DFT results

formula & space group & theory & remark & ω$_{max}$(Γ) [1/cm] \\
\hline
Ge1 Pb2 Sn1 & Pmm2 & PBEsol & without LO-TO splitting & 191 \\